Within r²SCAN+D4, PtTe (space group R-3m) is found to have a ΔHf of -0.23 eV per atom.
TeSe2O6 (space group P21) was studied in r²SCAN+rVV10, where its ΔHf equals -0.87 eV per atom.
AlWSi2ON4F (space group R3m) was studied in r²SCAN, where its ΔHf equals -1.77 eV per atom.
Within r²SCAN, Ir8Si5 (space group Pm-3m) is found to have a ΔHf of -0.63 eV per atom.
MnV2F6 (space group C2/m) was studied in r²SCAN+U, where its ΔHf equals -2.94 eV per atom.
Experiment gives SiO2 (amorphous, vitreous) a formation enthalpy of -903.49 kJ/mol (298 K). SiO2 (space group P42/n) was studied in r²SCAN, where its ΔHf equals -2.90 eV per atom.
TaBeB (space group I41md) was studied in r²SCAN, where its ΔHf equals -0.73 eV per atom.
calcium silicon nitride (space group Pna21) was studied in r²SCAN, where its ΔHf equals -1.43 eV per atom.